## MoFe2AlN in P4/mmm
SevenNet-l3i5 (machine-learned potential) results
bulk elastic modulus: 266 GPa

## tetragonal B2NP in No. 115
PBEsol+D4 results
bulk elastic modulus: 244 GPa

## tetragonal ZnAgPd2 in No. 123
HSE03 results
bulk elastic modulus: 129 GPa

## tetragonal VY2AsO8 in No. 119
DFT (PBEsol) results
bulk elastic modulus: 137 GPa

## rhombohedral InZnAsS in No. 160
DFT (PBEsol) results
bulk elastic modulus: 61 GPa

## As4O2Se3S in P1
rVV10 results
bulk elastic modulus: 21 GPa

## tetragonal PbZnP2 in No. 122
DFT (PBEsol) results
bulk elastic modulus: 64 GPa

## cubic HfY3O in No. 221
SevenNet-l3i5 (machine-learned potential) results
bulk elastic modulus: 89 GPa

## hexagonal Zr5Sc in No. 189
PET-OMAD-S (machine-learned potential) results
bulk elastic modulus: 82 GPa

## tetragonal TiCu4Te4 in No. 121
HISS results
bulk elastic modulus: 49 GPa

## PbMgSSe in C2/m
DFT (PBEsol) results
bulk elastic modulus: 62 GPa

## rhombohedral TaBaP2 in No. 166
hybrid DFT (HSE06) results
bulk elastic modulus: 92 GPa

## rhombohedral ordered MgSn0.5Si0.5O3 in No. 146
vdW-DF2 results
bulk elastic modulus: 147 GPa

## TaNbRu3 in Cmcm
PET-OMat-S (machine-learned potential) results
bulk elastic modulus: 221 GPa

## monoclinic Na2RbSbSeS3 in No. 8
PET-OMAD-S+D3(BJ) (machine-learned potential) results
bulk elastic modulus: 22 GPa

## tetragonal Zn3NbMg2 in No. 123
MACE-MPA-0 (machine-learned potential) results
remark: doubtful: it relaxed to a cell whose proportions differ from the given one's by over 8%
bulk elastic modulus: 70 GPa